Computed values

Formula; Space group; Method; Net magnetic moment [μB per atom]
Y8PtGa2; C2/m; r2SCAN; 0.00
VPdGa2; P4/mmm; r2SCAN; 0.00
K4PaO5; P-1; r2SCAN; 0.10
Na4CeNp3S8; R-3m; r2SCAN; 0.81
TiCu9In2; R-3m; r2SCAN; 0.00
Ag2HgRhF8; P2/m; r2SCAN; 0.08
Ti3MnRu2Al3; P-62m; r2SCAN; 0.00
cubic europous fluoride; -; r2SCAN; 2.33